crystal	space group	system	functional	result
MgTaNbO6	P4_2nm	-	DFT (PBE)	formation enthalpy -2.8 eV/atom
Li7Sn2	Cmmm	neutral antisite Li on the Sn sublattice (next to 13 Li and 1 Sn), supercell of 36 atoms, under lithium-rich conditions	DFT (PBEsol)	ΔEf -0.2 eV